Computed values

Within DFT-r2SCAN, Li2Er3Rh5 (space group R-3m) (remark: 4f moments left out) is found to have a net magnetic moment of 0.00 μB/atom.